Simulation summary

| Formula | Symmetry | System | Functional | Remark | Result | observed |
|---|---|---|---|---|---|---|
| tetragonal MgInNb6 | P-4m2 | 2:2 superlattice | PBE | doubtful: the average over energy may be far from the value at the Fermi level itself, and can even change the other way | density of states within about 0.4 eV of the Fermi level 1.281 states/eV per atom | - |
| Ta3Nb3C2N4 | Pmm2 | 1 + 1 superlattice | PET-OMat-S (machine-learned potential) | - | bulk modulus 310 GPa | - |
| monoclinic Sn2Pb2S2SeTe | Pm | 4:4 superlattice | PET-OMAD-S (machine-learned potential) | - | volume 28.1 Å³ per atom | - |
| WSTe | - | isolated sheet, parallel bilayer, S-on-Te stacking | PBE | doubtful | ionization energy 3.06 eV | - |
| InMgSiN3 | Cc | - | PBEsol | - | hole mass (harmonic mean over directions) 1.016 m_e | - |
| orthorhombic SnPbS2 | Pmn2_1 | 2:2 superlattice | LDA | - | electron effective mass 0.18 electron masses | - |
| WSSe | - | isolated sheet, bilayer, 180° twist, S above a hollow site | PBE+D3(BJ) | doubtful | electron affinity 3.27 eV | - |
| InGaSeTe | - | sheet, two layers, turned 180°, Te over a hollow | PBE+D3(BJ) | - | binding energy of the two layers 0.307 J/m² | - |
| trigonal PbHgSTe | P3m1 | - | r2SCAN | - | formation energy -0.21 eV per atom | - |
| zinc-blende GaP | F-43m | - | B3PW91 | - | computed band gap 2.70 eV | band gap 2.24 eV (sphalerite, 298 K) |
| PbCl2 | - | sheet, two layers, parallel, Cl over Cl | LDA | - | ionization energy 7.23 eV | - |
| rhombohedral ScY2GaN4 | R-3m | - | PBEsol | - | density 5.904 g/cm³; mean distance to the nearest neighbour 2.276 Å; lattice constant a 3.290 Å; lattice constant c 31.38 Å; mean distance from Y to its 6 nearest neighbours 2.362 Å | - |